Calculated properties

According to r2SCAN on HSE06 geometries, the B_C–B_C pair in 4H-silicon carbide (4H polytype, charge -1, spin 1/2, on the quasi-cubic site of C and the quasi-cubic site of C, about Cs symmetry, nucleus: Si with 3 C at 1.89 to 1.90 Å and 1 B at 1.92 Å, 1.92 Å from the atom with the most spin, mean of 2 alike) (remark: the isotropic part lacks core polarization) has a ²⁹Si isotropic hyperfine coupling constant of 14.5 MHz and an anisotropic ²⁹Si hyperfine constant b (A∥ = a + 2b) of 0.54 MHz.
At the r2SCAN with half a core hole level, an O atom (of a hydroxyl; neighbours In at 2.16 Å (which has 6 O), In at 2.16 Å (6 O), Zn at 2.39 Å (5 O); H at 0.985 Å; 0.98 Å from the defect) at interstitial H (charge +1; as a hydroxyl; nearest metals Zn at 2.2 Å, In at 2.5 Å, In at 2.6 Å, In at 2.7 Å and In at 2.9 Å) in a-InGaZnO (In:Ga:Zn = 10:1:1) (remark: such values missed their lab check; a learned potential made the glass) shows an O K-edge NEXAFS onset shift referenced to the same atom without the defect of 2.51 eV and a shift in the center of gravity of the O K-edge absorption relative to the same atom without the defect of 1.53 eV.
At the r2SCAN+rVV10//rev-vdW-DF2 level, the reaction C2H4* → CH2CH* + H* on Ir(111) (remark: the same calculation in rev-vdW-DF2 missed its lab check) shows an activation energy from the adsorbed reactant of 0.20 eV and an E_a,app (from the gas-phase reactant) of -1.40 eV.
At the transition-state theory on optB88-vdW//r2SCAN+rVV10 level, MoCl5 adsorbed on a full inhibitor layer of (dimethylamino)trimethylsilane (bound by SiMe3(NMe2) + H* → SiC3H9* + C2H7N; 2.5 per nm²) on disordered RuO₂/Ru(0001) with 3.8 OH nm⁻², a stand-in for ruthenium's native oxide (lateral cell area 1.57 nm², under 10 Pa of gas) (remark: not checked against measurements; its electronic state is in doubt; one patch of a glass that a learned potential made; with estimated vibrations) shows a log10 of the equilibrium fractional coverage of the molecular (non-dissociated) precursor state at 400 °C, ignoring its reactions of -7.7.
At the r2SCAN+rVV10 level, the etch step (*O)3SiH + HF(g) + H2O(g) → (*O)3SiF + H2(g) + H2O(g) (HF replacing H, with H2O as the proton's relay) on OH-terminated SiO₂(101) (α-cristobalite, single silanols, 4.9 OH nm⁻²) (simulation cell of 1.63 nm²) shows a slab HOMO energy vs. vacuum after reaction, with any gas-phase product removed of -8.21 eV, an E_LUMO of the reacted slab (E_vac = 0, any gas product removed) of -1.53 eV and a dipole moment change Δμ_z per cell (z pointing out of the surface, after minus before the step, any volatile product removed) of -0.12 e Å.
According to ωB97M-V/SMD//B3LYP-D4, IM2 along the aqueous-phase pathway for Si–N bond breaking by the HF₂⁻ anion in the SiF₃-NH₂ cluster model of silicon nitride (3 further explicit waters, etchant at 1 mol/L, associative path; at this point: adduct) has a Si-N Wiberg bond order (bond to the leaving group) of 0.49, an IAO partial charge of the central Si of 2.08 e and a net atomic charge of the leaving N from IAO population analysis of -0.80 e.
At the PBE0-D3(BJ)//ωB97X-D3(BJ) level, gaseous MoCp2 (name: bis(cyclopentadienyl)molybdenum) (remark: the singlet is spin-contaminated, so the true gap is probably about twice this) shows a singlet–triplet electronic energy gap (E_S − E_T) of 0.23 eV.
At the BEEF-vdW on rescaled rev-vdW-DF2 geometries level, Mo substituting for one Ru atom at a depth of 3.0 Å in Ru(101̄0) (remark: the same calculation in rev-vdW-DF2 missed its lab check on pure metals) shows a formation energy of substitutional Mo on the Ru site (referenced to the elemental solids) of -0.45 eV and an E_seg (vs. equivalent site 4.6 Å deep, negative when this site is preferred) of -0.19 eV.
According to HSE06 on r2SCAN+rVV10 geometries, a free-standing (110) film of 6 cation layers cut from tetragonal (P42/nmc) Hf0.5Zr0.5O2 (indexed on a 3.6 × 3.6 × 5.2 Å cell, Hf and Zr in alternate planes, 1×2 cell, bare, held to its symmetry) (remark: not checked against measurements) has a relative energy of the parent bulk polymorph, referenced to bulk monoclinic P21/c of 124.8 meV per cation.
At the rev-vdW-DF2 level, the reaction cyclo[C(CH2CH3)(O)CHCCHCH]* + O* → cyclo[C(CH2CH3)(O)CCCHCH]* + OH* on Rh(211) (remark: not checked against measurements) shows a reaction energy E_rxn, non-interacting separate adsorbates of -0.31 eV.
According to transition-state theory with Eckart tunneling on PBE0-D3(BJ)//ωB97X-D3(BJ), the gas-phase reaction Hf(N(CH3)2)3Cp + Si(NH2)4 → Hf(NHSi(NH2)3)(N(CH3)2)3 + CpH (second reactant: a molecular model of an amino group; surface modeled: silicon nitride) (remark: not checked against measurements; another of the model's groups binds in the highest saddle, which may lie too low) has a log₁₀ of the rate coefficient in cm³ molecule⁻¹ s⁻¹ at 100 °C in the high-pressure limit of -24.2, a log₁₀ of the rate coefficient in cm³ molecule⁻¹ s⁻¹ at 200 °C in the high-pressure limit of -22.7, a log₁₀ of the rate coefficient in cm³ molecule⁻¹ s⁻¹ at 300 °C in the high-pressure limit of -21.6 and a log₁₀ of the rate coefficient in cm³ molecule⁻¹ s⁻¹ at 400 °C in the high-pressure limit of -20.8.
According to GGA-PBEsol, perovskite SrTiO3 with 4 Ca for Sr in 8 formula units (one quasi-random cell, stress-free, space group Pmm2, pseudocubic axes a ≤ b ≤ c) (remark: not checked against measurements; the perovskite cell's tilts and polarity may come from its cation order) has a mean interoctahedral B–X–B bond angle of 160.1 °.